Calculated properties

Formula; Symmetry; Functional; Remark; Highest optical phonon frequency at Γ [cm-1]
Zr3ScC; Pm-3m, cubic; PET-OMAD-S (machine-learned potential); without LO-TO splitting; 541
BaSrBi2O2Se3; Cm; HSE06; without LO-TO splitting; 560
Hg2Cd4STe5; P3m1, trigonal; PBEsol; without LO-TO splitting; 260
AlAu2Mg; P4/mmm, tetragonal; PET-OMat-S (machine-learned potential); without LO-TO splitting; 258